Calculated properties

## A15 Nb3Pt [Pm-3n], (221) surface
r2SCAN results
specific surface energy: 2.6 J/m^2

## (102) ScRhSi surface [Pnma, #62]
r2SCAN+rVV10 results
specific surface energy: 2.1 J/m^2

## (110) AgZn2AlS4 surface [I-42m, #121]
r2SCAN results
specific surface energy: 0.6 J/m^2

## (110) Hg2Ru2O7 surface [Fd-3m, #227]
r2SCAN+rVV10 results
specific surface energy: 1.3 J/m^2